Calculated properties

r2SCAN+rVV10 predicts that the reaction O-H* + HfCp(NMe2)3 → O-Hf(C5H5)(NMe2)2* + HNMe2 (HfCp(NMe2)3 = (cyclopentadienyl)tris(dimethylamido)hafnium) at a full inhibitor layer of butanoic acid (bound by nPrCOOH + OH* → C4H7O2* + H2O; 5.0 per nm²), less one molecule per cell, on non-crystalline HfO2 with 6.7 surface OH groups per square nanometer (1.19 nm² cell) (remark: a surface atom is drawn up, over an unknown barrier; an unconfirmed saddle; one patch of a glass that a learned potential made) has a reacting H-N distance at the transition state of 1.34 Å, a reacting Hf-O distance at the transition state of 2.24 Å, a reacting O-H distance at the transition state of 1.21 Å and a reacting Hf-N distance at the transition state of 2.27 Å.
CCSD(T)//ωB97X-D3(BJ) predicts that the electron-attachment-induced fragmentation of vapor-phase AsH2(NH2) into AsH(NH2)⁻ and neutral H (remark: not checked against measurements) has a thermochemical threshold energy at 0 K of 2.09 eV.
PBE0-D3(BJ)//ωB97X-D3(BJ) gives the gas-phase ion-pair formation e⁻ + SeI2 → SeI⁺ + I⁻ + e⁻ (remark: not checked against measurements) a thermochemical threshold energy at 0 K of 7.34 eV.
RPBE gives regular In-O bond near the a-SiO2/a-InGaZnO4 interface (1.8 Å into the amorphous InGaZnO4 from interface 1, total charge 0, reaction: In-O + H2 → In-H + H-O) (remark: one path at one site in one model; not checked against measurements) an energy of the initial state relative to the neutral site alone and H2 in the gas of 1.25 eV, an energy of the transition state relative to the neutral site alone and H2 in the gas of 1.53 eV and an energy of the final state relative to the neutral site alone and H2 in the gas of 1.48 eV.
r2SCAN-D4//ωB97X-D3(BJ) gives the gas-phase DEA reaction CoO(OH)2 + e⁻ → Co(OH)2 + O⁻ (remark: not checked against measurements) a thermochemical threshold energy at 0 K of 1.98 eV.
LDA gives Pca2₁ Hf0.5Zr0.5O2 ((111) film at -1% biaxial strain, one quasi-random Hf16Zr16O64 cell, uniform polarization reversal through the tetragonal structure) (remark: not checked against measurements) a switching barrier of 57.7 meV per formula unit and a spontaneous polarization (half the charge switched along c) of 58.7 μC/cm².
optB88-vdW//rev-vdW-DF2 predicts that AlH2(N(CH3)2)* on Al-terminated RuAl(100) (remark: the same calculation in rev-vdW-DF2 missed its lab check on binding energies) has a harmonic free energy of adsorption at 10 Pa (200 °C) of -1.29 eV, a harmonic free energy of adsorption at 10 Pa (300 °C) of -1.00 eV and a harmonic free energy of adsorption at 10 Pa (400 °C) of -0.72 eV.
r2SCAN+rVV10 gives polar orthorhombic (Pca21) Hf0.5Zr0.5O2 with Y on 6.25% of the cation sites and compensating vacancies on 1.56% of the O sites (clamped to the polar phase's (001) plane at +1% biaxial strain, in its own lowest orientation, one quasi-random Hf15Zr15Y2O63 cell) a mean Bader charge of Y of 2.24 e, a mean Bader charge of Hf of 2.73 e, a mean Bader charge of Zr of 2.69 e and a mean Bader charge of O of -1.36 e.
rev-vdW-DF2 gives HCO(ads) → CO(ads) + H(ads) on the Ni(111) surface a C-H distance in the transition state (breaking bond) of 1.17 Å, a magnitude of the transition state's imaginary frequency (rigid slab) of 273 cm-1, a net Bader charge on the adsorbate in the transition state of -0.47 e and a zero-point correction to the forward barrier of -0.07 eV.
LDA gives polar orthorhombic (Pca21) Hf0.5Zr0.5O2 with Sc on 6.25% of the cation sites and compensating vacancies on 1.56% of the O sites ((111) film at +2% biaxial strain, one quasi-random Hf15Zr15Sc2O63 cell) (remark: not checked against measurements) a lattice constant a of 5.226 Å, a lattice constant b of 5.033 Å and a lattice constant c of 5.062 Å.
ωB97M-V//ωB97X-D3(BJ) gives gaseous Ni(N2) (name: (dinitrogen)nickel) a Ni 3d share of the orbital emptied by vertical ionization of 70 %, a Ni 4s share of the orbital emptied by vertical ionization of 28 % and a root-mean-square radius of the orbital emptied by vertical ionization of 1.1 Å.
r2SCAN predicts that Ce-doped polar orthorhombic (Pca2_1) ZrO2 with Ce on 6.25% of cation sites, the dopants filling adjacent cation planes normal to the polar phase's c axis in turn (stress-free, Zr30Ce2O64 cell, single domain, axis 1 the long one and 3 along the polarization as counted from fluorite) (remark: not checked against measurements) has an elastic constant C44 of 83 GPa, an elastic constant C55 of 78 GPa and an elastic constant C66 of 114 GPa.
r2SCAN-D4//ωB97X-D3(BJ) gives the gas-phase dissociative ionization e⁻ + TiF4(NCMe) → TiF4⁺ + MeCN + 2 e⁻ (NCMe: acetonitrile) (remark: not checked against measurements) a thermochemical threshold energy at 0 K of 14.85 eV.
a mean-field microkinetic model on rev-vdW-DF2 (worse than guessing on published processes) predicts that thermal ALD of TiSi2 on Si-terminated C49-TiSi2(021) (axes a < c < b) from TiCl4, then Si2Cl6, then H2 (doses: 10 Pa for 2 s then 100 Pa for 10 s then 100 Pa for 10 s, with 5 s purges) (remark: this model missed its lab check; no growth of TiSi2; that may be false, as this functional puts deposition too far uphill; not yet steady) has a net Si growth per cycle (300 °C) of 0.0073 atoms/nm² and a net Ti growth per cycle (300 °C) of 0.0095 atoms/nm².
DD-RSH-CAM gives Zr on B's site in zinc-blende BP (F-43m) (remark: this method missed its lab check) a highest stable charge of 1 e and a lowest stable charge of 0.00 e.
PBE0-D3(BJ)//ωB97X-D3(BJ) gives the gas-phase ion-pair formation e⁻ + CF3C≡CF → C3F3⁺ + F⁻ + e⁻ (parent molecule: tetrafluoropropyne) (remark: not checked against measurements) a thermochemical threshold energy at 0 K of 9.64 eV.